Computed values

Crystal & Space group & Method & Polycrystalline shear modulus in the Voigt-Reuss-Hill approximation [GPa] & Hill Young's modulus E$_{H}$ [GPa] & Stiffness matrix element C11 [GPa] & Stiffness matrix element C12 [GPa] & Stiffness matrix element C13 [GPa] & Stiffness matrix element C33 [GPa] \\
\hline
SrCaRu2Ge2 & P4mm & PET-OMAD-S (machine-learned potential) & 36.31 & 88.80 & 140.7 & 38.37 & 32.11 & 52.14 \\